DFT results

Zr12Co15Al32 [P4/mmm] was studied in GGA-PBEsol, where its calculated band gap equals 0.0 eV. Zn8Ge6IrNbO24 [P-1] (non-spin-polarized) was studied in r²SCANh, where its formation energy equals -1.7 eV per atom. Within HSEsol, Al31Sn16SbTe16 [P2] is found to have a magnetic moment of 0.0 μB per atom. Within r²SCAN+rVV10, the (111) face of Sr3PtBO2N [P4/nmm] is found to have a surface energy of 0.9 J/m². Ag3Ta4Se9 [P3m1] was studied in a learned potential, on a structure that the potential relaxed and DFT didn't, where its volume by a learned potential, on a structure that it relaxed and DFT didn't equals 24.24 Å³ per atom, its formation energy by a learned potential, on a structure that it relaxed and DFT didn't equals -0.589 eV per atom and its energy above rivals by a learned potential, on a structure that it relaxed and DFT didn't equals 148 meV per atom. Within r²SCAN, the (111) surface of ZrAsP [C2/m] is found to have a surface energy of 0.9 J/m². Within r²SCAN, Sc2Hf2N3F2 [R-3m] is found to have a bulk modulus of 91 GPa. Within r²SCAN, ScNb2Al3 [Cmmm] is found to have a formation energy of -0.4 eV per atom. Within r²SCAN+rVV10, the (110) face of ordered GaAs0.25P0.75 [P-43m] is found to have a surface energy of 1.0 J/m². V5W3O20 [P1] was studied in r²SCAN+U, where its calculated band gap equals 0.7 eV. Mo2O3 [Pbcn] was studied in r²SCAN+U, where its volume equals 12 Å³ per atom. Within r²SCAN+rVV10, K8HC13O(OH)7 [P-1] is found to have a volume of 12 Å³ per atom. Within r²SCAN, VNiPt [Cmcm] is found to have a shear modulus of 99 GPa and a Young's modulus of 260 GPa. Within r²SCAN, Li2Pt3 [P4_332] is found to have a shear modulus of 50 GPa and a Young's modulus of 135 GPa. Within r²SCAN, the (10-17) face of CoZr2N2Se2 [R-3m] is found to have a surface energy of 0.9 J/m². Sr6TiSi5O18 [C2] was studied in HSE06, where its calculated least direct gap equals 6.19 eV.